As2Se2S, sheet by DFT (PBE) → mean nearest-neighbour distance 2.346 Å, thickness t measured between outermost atomic centres 3.008 Å, lattice parameter a 4.486 Å, length of lattice vector b 12.67 Å, mean interatomic distance between selenium and its 2 nearest neighbouring atoms 2.449 Å, mean interatomic distance between sulfur and its 2 nearest neighbouring atoms 2.291 Å
ZrO2 (zirconium oxide) (No. 29), (100) face, 10.5 Å film by DFT (PBE) (remark: doubtful: it includes the strain energy of another functional's geometry) → surface energy per unit area 1.11 J/m2; vs lab value: ZrO2 (monoclinic, P21/c): mean surface energy 1.9 J/m² (surface enthalpy, derived from calorimetric data)
Ga2BiSe4 (P4/nnc), Zn substituting for Ga (site 1 of 2), 1 in 8 by DFT-LDA (remark: doubtful: it includes the strain energy of another functional's geometry) → ΔE_sub 1.06 eV
rock-salt NiO, (001) face, 6.1 Å film by DFT (PBEsol) (remark: not the ground state) → work function 4.29 eV; vs lab value: NiO (Fm-3m): work function 6.3 eV (photoemission spectroscopy)
HfC (hafnium carbide) (No. 186), Hf-site vanadium (3-fold site), 25% V by DFT (PBEsol) → lattice parameter a 3.574 Å, c-axis lattice parameter 10.22 Å, mean distance between the dopant and its 3 nearest neighbours 1.987 Å, volume change per atom -0.402 %
zinc-blende InP (F-43m) by HSE06@PBE → calculated E_gap 1.32 eV; vs lab value: band gap 1.34 eV (zincblende, 300 K, direct)
CdHgZnTe3 (cadmium mercury zinc telluride) (No. 8), (010) face, 4.6 Å film by HSE06@PBE → calculated E_gap 2.44 eV
ordered In0.75Al0.25N (No. 156), neutral point defect Va_{In} (site 1 of 3), 32-atom cell, from the pure elements by DFT-LDA (remark: doubtful: it includes the strain energy of another functional's geometry) → E_f 6.74 eV